Calculated properties

trigonal Ta<sub>2</sub>PtSe<sub>6</sub> (P-31m, no. 162) was studied in r2SCAN+D4, where its computed VBM–CBM gap equals 0.00 eV.
monoclinic CoAl<sub>31</sub>Bi<sub>16</sub>P<sub>16</sub> (C2, no. 5) was studied in HSE06, where its computed VBM–CBM gap equals 0.30 eV.